formula & functional & shortest C–Rh bond length between adsorbate and surface [angstrom] & shortest O–Rh bond length between adsorbate and surface [angstrom] & longest C–C bond in the adsorbed species [angstrom] & maximum C–O bond distance in the adsorbate [angstrom] & length of the C–H bond in the adsorbed state [angstrom] \\
\hline
CC(O)CHC(O)O adsorbed on Rh(100) & rev-vdW-DF2 & 2.03 & 2.08 & 1.51 & 1.34 & 1.09 \\